| compound | theory | volume [Å3/atom] |
|---|---|---|
| rocksalt RaSe | DFT-r2SCAN | 40 |